Calculated properties

Formula; Symmetry; Case; Method; Remark; Result; observed
HgCdTe2; P3m1; [11-20] axis strained by -3%, remaining dimensions unchanged; PET-OMAD-S (machine-learned potential); -; "energy relative to the unstrained structure 5.731 meV atom⁻¹; applied uniaxial stress (σ > 0 for tension) -1.818 GPa"; -
Y3TiO6; P-62m; +1% biaxial strain in the (0001) plane; r2SCAN+rVV10; -; net magnetic moment μ 0.08 μ_B/atom; -
W3S4Se2; -; 2D sheet; r2SCAN; doubtful; hole effective mass m_h* harmonically averaged over directions 0.416 mₑ; -
VO2; Pnma; under +1.8% shear between [100] and [001]; MACE-MPA-0 (machine-learned potential); doubtful: it relaxed to a cell whose proportions differ from the given one's by over 8%; "energy relative to the unstrained structure 0.361 meV atom⁻¹; shearing stress 0.376 GPa"; -
Mg2GeSiN4; Pc; -1.6% axial strain in the [100] direction; PBEsol; -; "longest N–X distance (X = first-shell neighbor) 2.101 Å; mean lateral strain ε_lat 0.370 %"; -
ZrSi2O6; C222; at 12 gigapascals; PBE; doubtful; "lattice constant a 4.766 Å; unit cell dimension c 5.850 Å"; -
KTi2CP; P4mm; -; PBEsol; -; density of states N(E) averaged over approximately E_F ± 0.2 eV 0.303 states/eV per atom; -
Mo4S4SeTe3; Pm; (001) biaxial strain, ε = -0.5%; PBE+D3(BJ); -; average volume per atom 20.4 Å3/atom; -
AlAg; P-6m2; (0001) biaxial strain, ε = -1%; PBE+SOC; -; "density of states N(E) averaged over approximately E_F ± 0.2 eV 0.231 states/eV per atom; average v_F 9.983 10⁵ m/s"; -
Sn4SSeTe2; Pm; -; r2SCAN+rVV10; -; formation enthalpy -0.37 eV atom⁻¹; -
Zn3CdO4; Cm; +1% axial strain in the [100] direction; RPBE; -; hole effective mass m_h* harmonically averaged over directions 0.288 mₑ; -
Se; P3121; -; PBEsol+D4; -; "Voigt–Reuss–Hill shear modulus 25.87 GPa; polycrystalline Young's modulus (Hill) 63.44 GPa; c11 52.61 GPa; c12 13.71 GPa; c13 36.66 GPa"; shear modulus = 6.6 GPa (trigonal gray, polycrystal), Young's modulus = 24 GPa, C11 = 18.7 GPa (hexagonal, single crystal, 300 K), C12 = 7.1 GPa (hexagonal, single crystal, 300 K), C13 = 26.2 GPa (hexagonal, single crystal, 300 K)
CoAl2B6; R-3m; -; MACE-MPA-0 (machine-learned potential); not the ground state; formation enthalpy 0.01 eV atom⁻¹; -
Ca2PF; P-3m1; -; r2SCAN; -; theoretical minimum direct energy gap 0.717 eV; -
BiCuF4; R-3m; -; r2SCAN; -; average electron effective mass 0.90 mₑ; -
Sn3Mg2S4Se; Imm2; -; rev-vdW-DF2; doubtful: it includes the strain energy of another functional's geometry; formation enthalpy -0.83 eV atom⁻¹; -
TlCsCl3; Fm-3m; +2% axial strain in the [110] direction; rSCAN; -; theoretical band gap 1.21 eV; unstrained TlCsCl3 (perovskite): optical gap = 2.5 eV (approximate value)
Hf3Zr2N5; R-3m; -1% biaxial strain in the (0001) plane; PBE; -; "density of states N(E) averaged over approximately E_F ± 0.2 eV 0.332 states/eV per atom; energy relative to the unstrained structure 3.483 meV atom⁻¹; average in-plane stress (σ_xx + σ_yy)/2 (tensile > 0) -4.645 GPa"; -
Pb2Mg2SeTe3; Fmm2; -; r2SCAN; -; formation enthalpy -0.70 eV atom⁻¹; -
AlV2C MAX phase; -; +1% axial strain in the [0001] direction; PET-OMat-S (machine-learned potential); -; "energy relative to the unstrained structure 0.963 meV atom⁻¹; applied uniaxial stress (σ > 0 for tension) 2.529 GPa"; -
In2Au2SeS3; C2; -; PET-MAD-S 1.6 (machine-learned potential); -; softest optical mode frequency at q = 0 (negative if unstable) 49.77 cm⁻¹; -
Heusler Co2MnSi; Fm-3m; -; WC; -; "density of states N(E) averaged over approximately E_F ± 0.2 eV 0.305 states/eV per atom; average v_F 5.109 10⁵ m/s; spin polarization near the Fermi level 98.85 %; highest spin moment of any atom 2.875 μB"; ordered moment = 3.57 μB (Heusler, for Mn)
Al3YLa2O9; P4/mmm; (001) biaxial strain, ε_∥ = +1.5%, ε_⊥ = 0; PBE; doubtful; hole effective mass m_h* harmonically averaged over directions 0.940 mₑ; -
WAs2; I4/mmm; -; LDA (VWN)+SOC; -; density of states N(E) averaged over approximately E_F ± 0.2 eV 0.583 states/eV per atom; -